{"formula": "CsCrTe2", "sg": "C2/m", "xc": "DFT (LDA)", "highest spin magnetic moment among all atomic sites [μ_B]": 3.101}
{"formula": "CaMg2Au2", "sg": "I4/mmm", "xc": "r²SCAN-L", "density of states within about 0.4 eV of the Fermi energy [states/eV per atom]": 0.440}
{"formula": "Bi3Sb3Se2Te7", "sg": "Cm", "case": "S substituting for Se (next to 1 Bi and 2 Sb), 1 in 6", "xc": "PET-OMAD-S+D3(BJ) (machine-learned potential)", "substitution energy [eV]": -0.1}
{"formula": "MnGa12", "sg": "Im-3", "case": "Fe substituting for Mn, 1 in 4", "xc": "DFT (PBEsol)", "remark": "doubtful", "substitution energy [eV]": -0.2}
{"formula": "MgZnGa4O8", "sg": "R3m", "case": "neutral interstitial O, periodic cell with 28 atoms", "observed": "undoped Zn0.5Mg0.5Ga2O4 (alloy, spinel, Fd-3m): optical gap 4.75 eV (single crystal, pseudo-direct, optical absorption)", "xc": "B1WC", "calculated largest eigenvalue gap in the neighborhood of the Fermi level [eV]": 3.533, "calculated highest occupied to lowest unoccupied eigenvalue gap [eV]": 3.533}
{"formula": "Ti2Pd2Ni2InAl", "sg": "P-4m2", "case": "Ag substitutional on Pd, substitution level 1/8", "xc": "r²SCAN+rVV10", "density of states within about 0.4 eV of the Fermi energy [states/eV per atom]": 0.698}
{"formula": "InAl2B2As5", "sg": "Cm", "case": "(010) slab, 5.6 Å thick film", "xc": "HISS", "calculated direct gap Eg,dir [eV]": 0.944}
{"formula": "Ta4V3Rh", "sg": "P4/mmm", "xc": "DFT (PBEsol)", "density of states within about 0.4 eV of the Fermi energy [states/eV per atom]": 1.087}